DFT results

compound	case	method	remark	+2/+1 trap level above the valence band edge of amorphous InGaZn4O7 [eV]
W on Zn's site with added H near the interface of amorphous HfO2 on amorphous InGaZn4O7	0.3 Å into the amorphous HfO2 from interface 1	TASK	one site in one model; one charge is only metastable; the glass itself may hold the carrier; includes a wider rearrangement of the stack; its depth differs with its charge; the same calculation in HSE06 missed its lab check	2.49